Relaxed structures from a DFT study of these cases:
- rutile TiO2 with 2 La for Ti and 1 W for Ti in 16 formula units; lowest arrangement found, stress-free
- anatase TiO2 with 2 La for Ti and 1 W for Ti in 16 formula units; lowest arrangement found, stress-free
- α-PbO2-type TiO2 with 2 La for Ti and 1 W for Ti in 16 formula units; lowest arrangement found, stress-free

They can include metastable forms, forms that only their symmetry keeps from distorting, and reference structures, such as a clean host or a free molecule. Many lattices were held, and may come from another functional. Learned potentials proposed many of the starting structures, and made any amorphous part.

A crystal, started in the rutile structure (2 La, 32 O, 13 Ti and 1 W atoms), loosely relaxed in PBEsol with the lattice free:
48
Lattice="4.799 4.7989 5.9457 5.1547 5.1326 -6.4778 -4.3748 4.7085 -6.2033" pbc="T T T"
O 1.643 8.956 -11.167
O -0.982 7.475 -9.451
O 1.797 9.027 -8.445
Ti -1.988 7.055 -8.002
W 3.064 7.629 -7.975
O 4.127 8.674 -7.002
O 2.031 7.097 -6.559
O 2.321 11.366 -6.591
La 0.586 9.595 -6.5
O -1.106 7.905 -6.376
Ti -4.277 4.766 -6.127
O 4.623 10.95 -5.561
O 4.113 5.961 -4.982
O 1.317 4.055 -4.754
O -0.609 5.69 -4.744
Ti 2.555 7.108 -4.55
O 1.258 8.507 -4.546
O 6.948 11.567 -3.593
Ti 5.326 5.468 -3.503
O 6.494 6.827 -3.497
La 5.127 9.952 -3.51
O 3.475 8.091 -3.351
Ti 0.223 4.763 -3.256
O -1.104 3.334 -3.239
O 1.735 6.244 -3.208
Ti 0.434 9.508 -3.239
O 1.744 10.747 -3.05
O 4.1 5.883 -2.201
Ti 7.63 7.65 -2.073
O -0.573 5.8 -1.868
O 1.233 3.918 -1.85
Ti 2.66 7.218 -1.739
O 1.269 8.528 -1.642
O 6.116 8.899 -1.637
O 4.038 10.419 -1.504
O 8.471 8.545 -0.561
Ti 0.479 4.886 -0.269
O 1.955 6.189 -0.279
Ti 4.904 9.328 -0.307
O 3.731 7.904 -0.244
O 1.326 1.427 0.084
Ti 7.626 7.629 0.783
O 1.105 3.858 1.115
Ti 2.461 2.462 1.252
Ti 2.666 7.126 1.408
O 3.922 5.753 1.603
O 3.18 3.41 2.955
O 3.811 5.755 4.486

A crystal, started in the rutile structure (2 La, 32 O, 13 Ti and 1 W atoms), loosely relaxed in PBEsol with the lattice free:
48
Lattice="4.5837 4.5507 6.2098 4.5164 4.6255 -6.2156 -4.8174 4.8598 -6.2677" pbc="T T T"
Ti -0.191 9.543 -12.328
O 0.649 8.831 -10.941
Ti 2.021 7.18 -7.751
O 0.681 8.597 -7.741
O 3.263 10.329 -7.543
O 1.267 6.094 -6.191
O 3.059 7.925 -6.172
Ti -0.021 9.221 -6.057
O -1.027 5.412 -4.766
Ti 2.205 6.914 -4.779
O 0.724 8.289 -4.778
O 5.284 8.878 -4.704
O 3.416 10.443 -4.739
O 0.768 3.657 -4.579
O 3.66 5.659 -4.612
Ti -0.052 4.647 -3.332
O 3 8.042 -3.263
Ti 4.147 9.554 -3.338
O 1.184 6.137 -3.247
O 1.161 10.844 -3.171
O 3.173 3.244 -3.139
Ti 4.417 4.745 -2.962
O -1.481 3.414 -2.839
O 5.657 10.725 -2.769
O 5.908 6.032 -2.725
O -1.482 7.989 -2.627
O 3.465 5.662 -1.838
Ti 2.067 7.131 -1.738
Ti 2.122 2.5 -1.559
O 0.785 3.834 -1.618
O 3.463 10.241 -1.579
O 0.715 8.598 -1.525
W 6.761 6.936 -1.326
O 5.486 8.294 -1.345
O 1.147 6.139 -0.455
O 3.235 3.325 -0.356
O 3.122 7.892 -0.387
O 1.304 1.519 -0.219
Ti -0.159 4.761 -0.177
Ti 4.304 9.379 -0.228
O 7.705 7.834 0.144
O 5.866 5.999 0.154
La 2.199 6.825 1.483
La 2.386 2.512 1.62
O 3.668 5.002 1.704
Ti 6.826 6.955 1.703
Ti 4.548 4.709 3.412
O 3.635 5.567 4.647

A crystal, started in the rutile structure (2 La, 32 O, 13 Ti and 1 W atoms), loosely relaxed in PBEsol with the lattice free:
48
Lattice="5.0926 5.1075 6.4556 4.7689 4.7801 -5.9518 -4.7239 4.4115 -6.2021" pbc="T T T"
O -1.509 7.554 -9.162
La 0.338 9.145 -9.003
O 1.858 11.004 -8.898
Ti -2.406 6.731 -7.583
Ti 2.667 7.311 -7.162
O 1.268 8.609 -6.995
O -3.466 5.568 -6.507
La -0.066 4.779 -6.076
O -1.421 7.171 -6.121
O 1.741 6.37 -5.923
O 3.609 8.072 -5.815
O 3.872 5.669 -4.707
O 5.886 13.169 -4.614
O 3.988 10.425 -4.458
O 5.937 8.615 -4.423
Ti 2.58 7.264 -4.294
O 1.22 8.594 -4.33
O 1.004 3.78 -4.215
Ti -1.983 7.158 -4.238
O -0.73 5.688 -4.065
O -2.096 3.045 -3.111
O 6.19 10.916 -3.042
O 1.816 6.169 -2.888
O 3.598 7.923 -2.879
Ti 0.46 4.957 -2.85
Ti 4.957 9.488 -2.825
O 3.892 10.367 -1.611
O 5.973 8.749 -1.471
O 1.017 3.768 -1.407
O -0.707 5.685 -1.368
O 1.116 8.496 -1.434
Ti 7.428 7.457 -1.158
Ti 2.696 7.18 -1.126
O 4.044 5.813 -0.986
O 1.644 6.152 0.055
Ti 0.274 4.854 0.164
O 3.394 8.051 0.259
O 8.243 8.516 0.288
Ti 5.219 5.386 0.377
O 6.406 6.751 0.367
W 9.728 9.822 0.378
O 4.044 5.863 1.848
Ti 2.542 7.072 1.91
Ti 7.413 7.49 2.109
O 3.569 3.661 3.304
Ti 5.085 5.108 3.338
O 6.372 6.483 3.295
O 4.091 5.985 4.806

A crystal, started in the rutile structure (2 La, 32 O, 13 Ti and 1 W atoms), loosely relaxed in PBEsol with the lattice free:
48
Lattice="4.4391 4.6516 6.2189 4.5972 4.4791 -6.2078 -4.7468 4.7882 -6.0857" pbc="T T T"
La 2.227 7.129 -7.681
Ti -2.473 6.948 -7.611
La 1.942 11.433 -7.559
O 0.652 8.905 -7.47
Ti -0.098 4.714 -6.23
O 1.178 6.089 -5.852
Ti -0.254 9.3 -5.833
O 3.181 7.886 -5.721
O -1.059 5.561 -4.621
Ti -2.38 6.861 -4.581
O 0.875 3.842 -4.537
Ti 2.176 6.885 -4.487
O 5.239 8.4 -4.462
O 0.627 8.477 -4.495
O 3.413 5.536 -4.386
O 3.263 10.311 -4.205
O 5.81 5.78 -3.463
O -1.383 3.277 -3.44
O 5.676 10.673 -3.264
Ti -0.115 4.653 -3.174
O -1.619 7.888 -3.239
W 4.35 9.337 -3.177
O 3.16 3.203 -2.904
Ti 4.237 4.779 -2.886
O 1.147 6.133 -2.927
O 2.972 7.963 -2.895
O 0.775 3.588 -1.568
O -1.052 5.179 -1.48
O 3.512 5.713 -1.52
Ti 2.039 7.004 -1.485
O 5.219 8.637 -1.517
O 0.572 8.332 -1.384
O 3.449 10.332 -1.405
Ti 0.076 4.473 -0.166
O 1.292 1.354 -0.049
O 3.038 3.193 0.013
O 1.205 6.004 -0.008
O 3.008 7.913 -0.009
Ti -0.192 9.235 0.013
O 7.657 7.805 0.376
O 5.67 6.086 0.503
O 0.716 8.394 1.439
Ti 2.014 7.131 1.465
O 3.459 5.457 1.66
Ti 6.603 7.07 1.721
Ti 4.292 4.651 3.09
O 5.774 6.016 3.273
O 3.493 5.266 4.653

A crystal, started in the rutile structure (2 La, 32 O, 13 Ti and 1 W atoms), relaxed in PBEsol with the lattice free:
48
Lattice="4.7931 4.801 5.9397 5.1444 5.1347 -6.4691 -4.3673 4.7085 -6.1975" pbc="T T T"
O 1.668 9.005 -11.348
O -0.518 8.486 -9.919
O 1.753 9.058 -8.466
W 3.019 7.686 -8.034
O 4.059 8.714 -7.024
O 1.996 7.086 -6.627
O 2.292 11.344 -6.648
O 4.599 11.04 -5.566
O 6.184 8.99 -5.415
O 4.09 6.077 -5.13
O 1.243 4.035 -4.808
O -0.69 5.694 -4.784
Ti 2.493 7.137 -4.638
O 1.212 8.559 -4.59
O 6.865 11.596 -3.661
Ti 4.996 5.191 -3.594
O 6.443 6.767 -3.582
La 5.019 9.895 -3.562
O 2.69 11.245 -3.601
O 3.407 8.113 -3.428
O -1.176 3.369 -3.285
O 1.689 6.245 -3.3
Ti 0.195 4.794 -3.244
O 4.065 6.011 -2.218
O 1.169 3.886 -1.9
O -0.597 5.798 -1.898
Ti 7.365 7.483 -1.86
Ti 2.637 7.258 -1.809
O 1.253 8.646 -1.837
O 6.037 8.872 -1.689
O 4.093 10.494 -1.534
Ti 2.256 2.294 -1.428
O 8.45 8.58 -0.7
Ti 9.79 9.838 -0.563
O 1.923 6.21 -0.352
Ti 0.429 4.94 -0.29
La 4.865 4.916 -0.325
O 3.663 7.956 -0.312
Ti 4.858 9.347 -0.318
O 3.192 3.219 -0.198
O 1.293 1.487 -0.105
Ti 7.521 7.566 1.175
Ti 2.241 2.308 1.434
Ti 2.598 7.167 1.365
O 3.935 5.814 1.594
O 3.082 3.402 2.858
Ti 4.448 4.552 2.883
O 3.849 5.835 4.312

A crystal, started in the rutile structure (2 La, 32 O, 13 Ti and 1 W atoms), relaxed in r2SCAN+rVV10 with the lattice free:
48
Lattice="4.7749 4.78 5.9713 5.1073 5.0923 -6.4732 -4.3787 4.6961 -6.2145" pbc="T T T"
O 1.622 8.949 -11.356
O -0.564 8.402 -9.88
O 1.716 8.994 -8.465
W 2.961 7.62 -8.02
O 3.975 8.644 -6.984
O 1.936 6.971 -6.647
O 2.241 11.298 -6.648
O 4.546 10.989 -5.561
O 4.051 6.017 -5.117
O 1.232 4.028 -4.813
O -0.698 5.687 -4.791
Ti 2.456 7.089 -4.646
O 1.176 8.504 -4.608
Ti 4.962 5.13 -3.594
O 6.407 6.722 -3.572
La 4.989 9.841 -3.558
O 2.571 11.17 -3.606
O 6.825 11.525 -3.642
O 3.371 8.071 -3.437
O -1.184 3.371 -3.282
Ti 0.168 4.774 -3.252
O 1.663 6.217 -3.286
O 4.041 5.987 -2.227
O 1.141 3.866 -1.889
O -0.613 5.779 -1.885
Ti 7.325 7.437 -1.855
Ti 2.62 7.227 -1.812
O 1.237 8.618 -1.827
O 6.01 8.837 -1.667
O 4.029 10.439 -1.532
Ti 2.226 2.277 -1.444
O 8.409 8.529 -0.67
Ti 9.741 9.777 -0.543
Ti 0.404 4.933 -0.29
La 4.816 4.908 -0.318
O 1.912 6.179 -0.337
O 3.65 7.925 -0.297
Ti 4.832 9.331 -0.304
O 3.17 3.193 -0.203
O 1.28 1.477 -0.097
O 1.035 3.842 1.055
Ti 7.463 7.511 1.206
Ti 2.232 2.316 1.431
Ti 2.587 7.153 1.385
O 3.93 5.809 1.623
O 3.078 3.405 2.879
Ti 4.456 4.545 2.899
O 3.843 5.818 4.342

A crystal, started in the rutile structure (2 La, 32 O, 13 Ti and 1 W atoms), relaxed in LDA with the lattice free:
48
Lattice="4.7314 4.74 5.9042 5.0631 5.0503 -6.4029 -4.3434 4.6621 -6.1454" pbc="T T T"
O 1.612 8.878 -11.231
O -0.553 8.356 -9.806
O 1.687 8.935 -8.373
W 2.938 7.566 -7.955
O 3.967 8.585 -6.927
O 1.917 6.944 -6.556
O 2.207 11.196 -6.571
O 4.502 10.901 -5.508
O 6.074 8.856 -5.347
O 4.016 5.984 -5.071
O 1.224 3.996 -4.758
O -0.699 5.637 -4.737
Ti 2.428 7.03 -4.604
O 1.175 8.453 -4.546
Ti 4.937 5.116 -3.554
O 2.58 11.081 -3.555
O 6.743 11.427 -3.603
O 6.344 6.654 -3.531
La 4.921 9.773 -3.518
O 3.341 8.009 -3.391
O -1.177 3.332 -3.241
Ti 0.167 4.737 -3.224
O 1.642 6.166 -3.248
O 4.003 5.937 -2.197
O 1.143 3.836 -1.871
O -0.614 5.733 -1.864
Ti 2.603 7.182 -1.794
Ti 7.248 7.361 -1.849
O 1.222 8.545 -1.803
O 5.949 8.759 -1.659
O 4.012 10.381 -1.503
Ti 2.206 2.254 -1.436
O 8.321 8.448 -0.658
Ti 9.647 9.698 -0.537
Ti 0.399 4.884 -0.295
La 4.776 4.859 -0.309
O 1.901 6.124 -0.328
O 3.609 7.861 -0.284
Ti 4.792 9.252 -0.296
O 3.138 3.165 -0.172
O 1.263 1.46 -0.105
Ti 7.413 7.456 1.173
Ti 2.539 7.079 1.343
Ti 2.22 2.311 1.407
O 3.884 5.752 1.611
O 3.045 3.356 2.854
Ti 4.411 4.501 2.878
O 3.798 5.753 4.299

A crystal, started in the columbite structure (2 La, 32 O, 13 Ti and 1 W atoms), loosely relaxed in PBEsol with the lattice free:
48
Lattice="4.6134 5.572 -0.1804 4.6426 -5.5967 -0.139 0.3443 0.0365 -10.3652" pbc="T T T"
O 4.152 -0.044 -10.474
O 3.839 -3.503 -10.18
O 8.051 -0.544 -9.671
O 3.626 2.362 -9.619
Ti 4.659 -4.82 -9.164
Ti 6.9 -1.88 -9.234
La 2.705 -1.58 -9.234
Ti 4.697 1.042 -8.928
O 6.028 -3.517 -8.266
O 5.557 -0.78 -8.339
O 6.134 2.027 -8.343
O 1.038 -0.614 -7.881
O 3.605 0.627 -7.493
O 8.333 0.649 -7.416
O 3.49 3.49 -7.26
O 3.546 -2.203 -7.134
Ti 7.131 1.813 -6.728
Ti 4.809 -0.99 -6.553
Ti 2.309 1.811 -6.512
W 4.716 4.59 -6.515
O 6.094 -2.142 -5.862
O 5.837 0.671 -5.871
O 5.962 3.49 -5.774
O 1.186 0.663 -5.574
O 8.392 -0.647 -5.031
O 3.538 2.106 -4.97
O 3.752 -0.691 -4.934
O 3.516 -3.439 -4.823
Ti 4.859 1.044 -4.217
Ti 7.047 -1.886 -4.12
Ti 4.744 -4.556 -4.044
Ti 2.672 -1.824 -3.92
O 6.021 -3.368 -3.5
O 5.924 -0.688 -3.41
O 6.148 2.15 -3.418
O 1.343 -0.592 -3.021
O 3.966 0.646 -2.621
O 8.6 0.748 -2.52
O 3.606 -2.046 -2.379
O 3.475 3.551 -2.395
Ti 4.871 4.554 -1.779
Ti 7.193 1.881 -1.701
Ti 4.938 -0.665 -1.628
La 2.349 1.597 -1.292
O 6.188 0.549 -1.108
O 5.935 3.25 -1.038
O 5.776 -2.053 -0.518
O 0.819 0.098 -0.057

A crystal, started in the columbite structure (2 La, 32 O, 13 Ti and 1 W atoms), loosely relaxed in PBEsol with the lattice free:
48
Lattice="4.6472 5.603 0.1286 4.6082 -5.57 0.1776 -0.3304 0.0434 -10.3185" pbc="T T T"
O 3.015 2.159 -9.861
O 3.254 -0.597 -9.752
O 3.014 -3.402 -9.738
O 7.829 -0.639 -9.725
Ti 2.004 -1.749 -9.044
Ti 4.326 -4.572 -8.87
Ti 6.523 -1.765 -8.91
Ti 4.123 1.041 -8.894
O 0.749 -0.539 -8.453
O 5.476 -3.41 -8.138
O 5.234 -0.624 -8.149
O 5.44 2.24 -7.961
O 2.831 3.478 -7.547
O 2.776 -1.975 -7.251
O 3.19 0.796 -7.312
O 7.923 0.817 -7.147
Ti 4.228 -0.882 -6.533
Ti 6.54 1.831 -6.539
Ti 1.864 2.106 -6.502
La 4.472 4.44 -6.26
O 5.239 -2.163 -5.847
O 5.455 0.541 -5.806
O 1.021 0.775 -5.435
O 2.996 2.723 -5.043
O 5.976 2.967 -4.962
O 3.286 -0.763 -4.672
O 3.644 -3.351 -4.178
O 8.095 -0.42 -4.072
La 4.473 1.237 -3.803
Ti 4.755 -4.643 -3.579
W 2.455 -2.003 -3.569
Ti 7.039 -1.725 -3.355
O 1.14 -0.769 -2.93
O 6.105 -3.532 -2.752
O 5.633 -0.716 -2.731
O 6.134 2.174 -2.509
O 3.529 3.421 -2.112
O 3.425 -2.028 -1.949
O 3.537 0.611 -1.757
O 8.309 0.704 -1.73
Ti 2.279 1.783 -1.174
Ti 4.723 -0.846 -1.064
Ti 4.691 4.631 -1.028
Ti 7.041 1.746 -0.891
O 1.029 0.634 -0.455
O 5.881 -2.12 -0.296
O 5.702 0.655 -0.192
O 5.924 3.485 -0.22

A crystal, started in the columbite structure (2 La, 32 O, 13 Ti and 1 W atoms), relaxed in PBEsol with the lattice free:
48
Lattice="4.6541 5.5887 -0.1417 4.6248 -5.5638 -0.1697 0.3361 -0.0243 -10.3276" pbc="T T T"
O 8.346 -0.587 -10.221
O 3.775 -0.742 -9.886
O 3.511 2.094 -9.875
O 3.662 -3.389 -9.759
Ti 2.583 -1.851 -9.098
Ti 7.127 -1.814 -9.11
Ti 4.843 -4.559 -9.04
Ti 4.88 1.014 -9.017
O 6.165 -3.413 -8.428
O 1.291 -0.662 -8.282
O 5.932 -0.649 -8.315
O 6.149 2.12 -8.304
O 8.482 0.711 -7.643
O 3.679 3.475 -7.524
O 3.609 -2.129 -7.418
O 3.857 0.664 -7.387
Ti 4.843 -0.989 -6.677
Ti 7.334 1.865 -6.668
Ti 5.06 4.558 -6.748
Ti 2.563 1.818 -6.529
O 6.123 -2.198 -6.118
O 6.281 3.453 -5.965
O 1.363 0.654 -5.846
O 6.091 0.615 -5.72
O 8.706 -0.645 -5.334
O 3.679 -3.52 -4.958
O 4.099 -0.771 -4.924
O 3.535 2.02 -4.896
Ti 4.979 1.043 -4.305
Ti 4.974 -4.923 -4.239
Ti 2.732 -1.861 -4.054
La 7.01 -1.55 -4.073
O 1.677 -0.5 -3.557
O 6.03 2.375 -3.607
O 5.86 -3.496 -3.017
O 5.522 -0.069 -2.792
O 8.557 0.119 -2.822
O 3.569 -2.012 -2.37
O 3.39 3.258 -1.874
O 3.176 0.578 -1.769
La 6.994 1.614 -1.613
Ti 4.499 -0.807 -1.221
W 2.118 1.879 -1.21
Ti 4.471 4.583 -1.131
O 5.797 -2.049 -0.551
O 5.858 3.574 -0.544
O 0.795 0.794 -0.403
O 5.364 0.658 -0.305

A crystal, started in the columbite structure (2 La, 32 O, 13 Ti and 1 W atoms), loosely relaxed in r2SCAN+rVV10 with the lattice free:
48
Lattice="4.653 5.5967 -0.1348 4.6248 -5.5729 -0.168 0.3262 -0.0292 -10.3333" pbc="T T T"
O 8.342 -0.586 -10.223
O 3.758 -0.737 -9.891
O 3.505 2.102 -9.883
O 3.67 -3.387 -9.76
Ti 2.578 -1.853 -9.096
Ti 7.12 -1.812 -9.119
Ti 4.837 -4.567 -9.042
Ti 4.872 1.014 -9.021
O 6.157 -3.42 -8.428
O 1.289 -0.663 -8.282
O 5.927 -0.654 -8.314
O 6.138 2.121 -8.3
O 8.473 0.701 -7.639
O 3.669 3.472 -7.525
O 3.602 -2.142 -7.418
O 3.845 0.656 -7.392
Ti 4.834 -1 -6.677
Ti 7.324 1.855 -6.66
Ti 5.048 4.554 -6.745
Ti 2.555 1.813 -6.54
O 6.101 -2.215 -6.118
O 6.269 3.447 -5.956
O 1.367 0.645 -5.843
O 6.08 0.609 -5.715
O 8.705 -0.643 -5.332
O 3.672 -3.531 -4.951
O 4.081 -0.771 -4.925
O 3.528 2.019 -4.903
Ti 4.963 1.049 -4.296
Ti 4.972 -4.927 -4.24
Ti 2.713 -1.855 -4.056
La 6.998 -1.553 -4.072
O 6.005 2.383 -3.594
O 1.662 -0.506 -3.533
O 5.857 -3.504 -3.004
O 5.517 -0.075 -2.786
O 8.557 0.118 -2.816
O 3.569 -2.013 -2.372
O 3.4 3.254 -1.874
O 3.184 0.589 -1.784
La 7.003 1.613 -1.604
Ti 4.498 -0.816 -1.223
W 2.127 1.871 -1.21
Ti 4.477 4.579 -1.134
O 5.798 -2.052 -0.553
O 5.858 3.58 -0.53
O 0.81 0.793 -0.4
O 5.364 0.654 -0.295

A crystal, started in the columbite structure (2 La, 32 O, 13 Ti and 1 W atoms), loosely relaxed in LDA with the lattice free:
48
Lattice="4.6042 5.5302 -0.1434 4.5864 -5.5148 -0.1675 0.3346 -0.021 -10.2568" pbc="T T T"
O 8.269 -0.593 -10.152
O 3.751 -0.719 -9.806
O 3.477 2.071 -9.806
O 3.63 -3.356 -9.683
Ti 7.069 -1.798 -9.054
Ti 4.804 -4.535 -8.978
Ti 2.564 -1.843 -9.028
Ti 4.828 0.993 -8.962
O 6.112 -3.388 -8.373
O 5.883 -0.641 -8.257
O 1.279 -0.656 -8.23
O 6.094 2.102 -8.242
O 8.396 0.681 -7.592
O 3.642 3.423 -7.468
O 3.58 -2.11 -7.363
O 3.82 0.654 -7.334
Ti 5.003 4.514 -6.7
Ti 4.803 -0.965 -6.632
Ti 7.256 1.84 -6.632
Ti 2.54 1.813 -6.494
O 6.073 -2.178 -6.087
O 6.227 3.418 -5.92
O 1.342 0.647 -5.811
O 6.029 0.609 -5.683
O 8.616 -0.653 -5.302
O 3.656 -3.487 -4.922
O 4.077 -0.765 -4.881
O 3.487 1.999 -4.856
Ti 4.917 1.025 -4.269
Ti 4.931 -4.863 -4.223
Ti 2.703 -1.847 -4.031
La 6.931 -1.535 -4.046
O 5.971 2.351 -3.583
O 1.674 -0.483 -3.535
O 5.795 -3.469 -3.002
O 5.467 -0.067 -2.762
O 8.479 0.102 -2.815
O 3.546 -1.999 -2.352
O 3.353 3.221 -1.864
O 3.138 0.558 -1.756
La 6.946 1.592 -1.607
Ti 4.451 -0.8 -1.211
W 2.093 1.867 -1.205
Ti 4.439 4.543 -1.133
O 5.742 -2.039 -0.538
O 5.811 3.533 -0.548
O 0.767 0.781 -0.404
O 5.324 0.654 -0.302
